Computed values

| formula | symmetry | system | method | remark | isotropic ¹¹B hyperfine coupling a [MHz] | axial ¹¹B hyperfine coupling b (A∥ = a + 2b) [MHz] | quadrupole coupling eQVzz/h of ¹¹B [MHz] | net spin on the atom (in its Voronoi cell) [electrons] |
|---|---|---|---|---|---|---|---|---|
| hexagonal boron nitride | - | boron–boron defect pair (BN–BN), at the measured lattice, charge +1, spin 1/2, about Cs symmetry, nucleus: B with 3 N at 1.40 to 1.43 Å, 3.83 Å from the atom with the most spin | PBEsol on HSE06 geometries | - | -3.33 | 0.65 | 3.65 | 0.001 |
| wurtzite AlN | P63mc | B on Al's site next to Zr on Al's site, charge -1, spin 1, about Cs symmetry, nucleus: B with 3 N at 1.45 to 1.54 Å, part of the defect, 2.98 Å from the atom with the most spin | DD-PBE0 on HSE06 geometries | sensitive to the k-mesh | 22.3 | 1.54 | 3.56 | 0.022 |